Simulation summary

* gas-phase dissociation GaH2(SMe) → GaH(SMe) + H: ωB97M-V//ωB97X-D3(BJ) (remark: not checked against measurements) BDE(0 K) 3.37 eV
* zinc-blende InP (F-43m), N on P's site next to a vacancy of P, in the lowest form on its migration path: hybrid DFT (HSE06) (remark: a rival form or path lies close; the same calculation in r2SCAN missed its lab check) Ω_rel for q = +1 with E_F at the valence-band maximum -31.9 Å^3, relaxation volume ΔV_rel of the +1 charge state, Fermi energy at the conduction band edge -17.7 Å^3
* the gas-phase ligand exchange NbCl5 + SiH2Cl2 → NbHCl4 + SiHCl3: ωB97X-D3(BJ) entropy change of the reaction at 298 K and 1 bar 9.3 J/(mol K), change in zero-point energy on reaction 0.1 kJ/mol
* reaction MoCl5(g) + 13/2 Si2Cl6(g) → MoSi2(s) + 11 SiCl4(g): ωB97M-V with measured sublimation enthalpies and rev-vdW-DF2's formation energy of the solid (remark: this method missed its lab check) ΔH_rxn(298 K) -7.69 eV
* tetragonal (P42/nmc) ZrO2 with Mg on 6.25% of the cation sites and compensating vacancies on 3.12% of the O sites, clamped to the polar phase's (111) plane at 0% biaxial strain, in its own lowest orientation, one quasi-random Zr30Mg2O62 cell: r²SCAN+rVV10 volume per cation 33.39 Å^3, average in-plane stress (positive = tensile, negative = compressive) 0.2 GPa
* the aqueous cleavage of the B-O bond of B(OH)2-OB(OH)2 (a cluster model of B2O3) by acid hydrolysis with H3O⁺, 3 further explicit waters, etchant at 1 mol/L, associative path: ωB97M-V/C-PCM//B3LYP-D4 (remark: this method missed its lab check; probably too high, as the hydronium must stay beside the bond) ΔG of the product complex vs. separated reactants (25 °C) 35.3 kJ/mol
* amorphous Ga₂O₃, O atom (bonded to 3 Ga at 1.80 to 2.08 Å), quenched structure 1, no defects: HSE06 on r²SCAN geometries (remark: such values missed their lab check; a learned potential made the glass) electric quadrupole coupling constant C_Q of the O-17 nucleus -4.15 MHz
* hydrolytic Si–O cleavage facilitated by aqueous H₂PO₄⁻ in a Si(OH)₂F-OSi(OH)₃ cluster representing SiO₂, 1 M etchant, 3 more waters treated explicitly, associative channel: ωB97M-V/SMD//B3LYP-D4 (remark: this method missed its lab check; in ωB97M-V/SMD it lies below a neighboring minimum, so is no barrier from that side) Gibbs energy ΔG at 25 °C of transition state 2 (2 hydrogen transfers) referenced to infinitely separated reactants 20.8 kJ/mol, Gibbs free energy of the fourth transition state (Si-O bond cleavage) relative to the separated reactants at 25 °C 36.1 kJ/mol
* diamond-cubic germanium (#227), substitutional N atom next to a substitutional P atom, at the measured lattice, charge 0, C3v symmetry, local vibrational mode: the 2nd highest of 3, 2-fold degenerate: hybrid DFT (HSE06) ω_harm (64-site cell, 1 k-point) 361 cm-1
* I-covered NiAl(110) at a coverage of 8.7 I atoms/nm², starting from the clean surface, 0.92 nm² surface cell: rev-vdW-DF2//r²SCAN+rVV10 (remark: a rebuilt layer, which a real surface needn't reach; r2SCAN+rVV10 missed its lab check on level shifts) work function 5.13 eV, work function change upon surface modification 0.25 eV
* gas-to-solid reaction forming one TiSi₂(s) from TiF₄(g) and 8 SiH₃Cl(g), with 4 SiCl₂(g), 2 SiF₂(g) and 12 H₂(g) as by-products: ωB97M(2) with measured sublimation enthalpies and rev-vdW-DF2's formation energy of the solid (remark: the same calculation in ωB97M-V missed its lab check) ΔH_rxn(298 K) 6.66 eV
* reaction Si2Cl6* → SiCl2SiCl3* + Cl* on Si-terminated CoSi2(111) precovered with 2.0 Co(Cp) per nm², surface cell area 1.49 nm²: RPBE//rev-vdW-DF2 (remark: not checked against measurements) surface reaction energy ΔE, each adsorbate in its own cell -0.23 eV
* vacant O site with NH introduced, near the interface of amorphous HfO₂ on amorphous InGa₃Zn₂O₈, in the amorphous HfO₂, 0.2 Å away from interface 1: HISS (remark: one site in one model; shallow levels aren't counted; the passivant doesn't stay bonded at the defect; includes a wider rearrangement of the stack) energetically favored charge state with the Fermi level at the top of the valence band of amorphous InGa₃Zn₂O₈ 4 e, charge state of lowest formation energy at the conduction band minimum of amorphous InGa₃Zn₂O₈ 0.00 e
* rutile TiO2 (P42/mnm), W on Ti's site, charge +1, spin 1/2, about D2h symmetry, nucleus: O with 2 Ti at 1.96 to 2.00 Å and 1 W at 1.98 Å, 1.98 Å from the atom with the most spin, mean of 4 alike: DD-PBE0 on HSE06 geometries isotropic hyperfine interaction with the oxygen-17 nucleus 3.27 MHz, ¹⁷O axial hyperfine parameter b with A∥ = a + 2b -5.79 MHz, N↑ − N↓ in the atom's Voronoi cell 0.041 electrons
* the bcc W(110) / one sheet of graphene / fcc Cu(111) junction, listed from the bottom up, matched at 7:9:9 surface cells, strained by up to 2.6%, each crystal's close-packed rows turned from the last one's by 6° then 0°, taking the sheet's zigzag rows: vdW-DF-cx (remark: the same calculation in r2SCAN missed its lab check; an idealized interface) work of adhesion (between the lower W and the graphene) 1.53 J/m², work of adhesion (between the graphene and the upper Cu) 0.77 J/m²
* gas-phase dissociative ionization e⁻ + SiF2(NHMe) → SiF(NHMe)⁺ + F + 2 e⁻: ωB97M-V//ωB97X-D3(BJ) (remark: not checked against measurements) 0 K thermochemical threshold energy 13.43 eV